Simulation summary

Formula, Symmetry, Functional, Lowest optical phonon at the zone centre (negative if imaginary) [cm⁻¹]
trigonal BaTa2Se6, P-31m, DFT (r2SCAN), -59.03